Simulation summary

1. AsTe2 (space group P-3m1), (11-20) surface, 14.5 Å film: HISS calculated Eg 0.00 eV
2. orthorhombic Sc3As2 (010) surface (space group Pnma), slab thickness = 3.9 Å: hybrid DFT (HSE06) N(E) within ~0.2 eV of EF 0.880 states/eV per atom
3. tetragonal Sc2Pd2Sn (space group P4/mbm): r²SCAN+SOC N(E) within ~0.4 eV of EF 0.547 states/eV per atom
4. hexagonal CaZnGe (space group P63/mmc), neutral V_{Ge}, 24-atom cell, chemical potentials of the pure elements: DFT-PBEsol defect formation energy 2.25 eV